Calculated properties

With PBEsol, we obtain for a (100) slab of Ti7AlN8 [Fm-3m] a γ_surf of 1.51 J/m2.
Calculations on a (101) slab of CuGeAs2 [I-42d] with r²SCAN yield a γ_surf of 0.73 J/m2.
With r²SCAN, we obtain for the (021) surface of Sr2Au3Ge5 [Ibam] a γ_surf of 0.69 J/m2.
Calculations on a (101) slab of AlAsO4 [I-4] with r²SCAN (remark: may be polar) yield a γ_surf of 1.27 J/m2.
Calculations on a (0001) slab of Al4Pr3Si6 [P-3m1] with r²SCAN yield a γ_surf of 0.86 J/m2.
Calculations on a (01-14) slab of Hf6CuN4 [P-3m1] with r²SCAN yield a γ_surf of 1.60 J/m2.
With r²SCAN, we obtain for the (103) surface of CuHg2InS4 [I-4] a γ_surf of 0.43 J/m2.
Calculations on a (101) slab of CaLi2GeO4 [I-42m] with r²SCAN+rVV10 yield a γ_surf of 1.29 J/m2.
With r²SCAN+rVV10, we obtain for a (10-17) slab of O3-ScNaO2 a γ_surf of 1.18 J/m2.
With r²SCAN, we obtain for a (10-10) slab of SnZr2N [P6_3/mmc] a γ_surf of 1.27 J/m2.
With r²SCAN, we obtain for the (100) surface of TaGa2 [Cmmm] a γ_surf of 1.39 J/m2.
With r²SCAN, we obtain for a (010) slab of TlTaTi2 [Cmcm] a γ_surf of 1.74 J/m2.
Calculations on a (010) slab of Ta12BiGd3O36 [Cm] with r²SCAN yield a γ_surf of 1.27 J/m2.
With r²SCAN, we obtain for a (102) slab of Ni2MgLa [Pnma] (NSP calculation) a γ_surf of 1.03 J/m2.
Calculations on a (01-12) slab of Co3Mg2Si [R-3m] with r²SCAN yield a γ_surf of 1.84 J/m2.
Calculations on a (011) slab of MnNd2N3 [Immm] with r²SCAN yield a γ_surf of 1.69 J/m2.
Calculations on a (221) slab of Al4Ta11 [P4_2/mnm] with r²SCAN yield a γ_surf of 2.55 J/m2.
With r²SCAN, we obtain for a (14-50) slab of Mg3Ca4 [R-3] a γ_surf of 0.59 J/m2.
Calculations on a (332) slab of GaIn3O6 [Ia-3] with r²SCAN yield a γ_surf of 1.13 J/m2.
With r²SCAN, we obtain for a (001) slab of ZnCd7Hg16Mg8S32 [I-42m] a γ_surf of 0.42 J/m2.
Calculations on a (110) slab of MgGe2B2O8 [P-1] with r²SCAN+rVV10 yield a γ_surf of 0.77 J/m2.
With r²SCAN+rVV10, we obtain for a (112) slab of Sc3Te [Cmcm] a γ_surf of 1.14 J/m2.
Calculations on a (10-1) slab of Zr15MnPb16O48 [P1] with r²SCAN (remark: may be polar) yield a γ_surf of 1.05 J/m2.
With r²SCAN, we obtain for a (101) slab of IrCaO3 [Pnma] a γ_surf of 1.50 J/m2.
Calculations on a (0001) slab of Cu3K3P2 [R-3m] with r²SCAN+rVV10 yield a γ_surf of 0.40 J/m2.
With r²SCAN, we obtain for a (10-10) slab of Cu2Pt3Ba [P6/mmm] a γ_surf of 1.43 J/m2.
With RPBE, we obtain for a (112) slab of Al4Co2Fe [I4/mmm] a γ_surf of 1.90 J/m2.
With r²SCAN+rVV10, we obtain for the (112) surface of AgMgGaSe3 [Cm] a γ_surf of 0.51 J/m2.
With r²SCAN, we obtain for the (110) surface of MgPdSn [F-43m] a γ_surf of 0.98 J/m2.
With r²SCAN, we obtain for the (001) surface of Hf2NbAl [Cmcm] a γ_surf of 2.07 J/m2.
With r²SCAN, we obtain for a (100) slab of CoSc3C4 [Immm] a γ_surf of 2.26 J/m2.
Calculations on a (01-12) slab of CrAl3Zn2O8 [R-3m] with r²SCAN (remark: may be polar) yield a γ_surf of 2.03 J/m2.